## Y4CSn2 [I4/mmm], (100) surface plane, thickness t = 11.8 Å
SG4 results
remark: doubtful: it includes the strain energy of another functional's geometry
surface energy: 1.3 J/m2

## BaSrCrO4 [P2_1/m], (110) surface plane, thickness t = 8.0 Å
SevenNet-0 (machine-learned potential) results
surface energy: 0.5 J/m2